DFT results

Formula  System  Functional  Remark  Result
rearranged form of amorphous SiO2 with free OH, then modified (added HCl: 4.1 per nm²)  recoil ejection of SiCl2 from the surface, kick along the outward normal to the group SiCl2 as a whole, which has 2 Si-O bonds to the surface and whose Si lies 1.29 Å below the highest atom, 1.45 nm² cell at 0 K, one trajectory after a recoil of 32.21 eV  r2SCAN molecular dynamics  a learned potential made the glass  magnetic moment summed over the atomic spheres of the SiCl2 at 56.72 fs 0.79 μ_B; magnetic moment summed over the atomic spheres of the SiCl2 at 67.22 fs 0.94 μ_B; magnetic moment summed over the atomic spheres of the SiCl2 at 76.22 fs 0.97 μ_B; magnetic moment summed over the atomic spheres of the SiCl2 at 86.72 fs 1.01 μ_B
amorphous In-Ga-Zn-O (In:Ga:Zn = 1:4:1)  Zn atom (neighbours O at 1.90, 1.96, 1.98 and 2.10 Å; nearest metal Ga at 2.89 Å; 2.66 Å from the defect) at an O vacancy (charge +2; the missing O was bonded to 2 Ga and 1 Zn; nearest metals Ga at 1.6 Å, Ga at 2.4 Å, Zn at 2.7 Å, Ga at 3.0 Å and Ga at 3.5 Å)  LAK on r2SCAN geometries  such values missed their lab check; a learned potential made the glass; includes a lasting rearrangement of the glass  ⁶⁷Zn C_Q 30.2 MHz; electric field gradient asymmetry parameter 0.44